Formula	System	Method	Net Bader charge on the adsorbate [e]	Work function change on adsorption [eV]	Magnitude of the adsorbate's Hirshfeld spin moment [μB]
Zr(NEtMe)4 adsorbed on bare Co(0001)	molecularly adsorbed at 0.68 per nm²	r²SCAN+rVV10	0.00	-1.45	0.27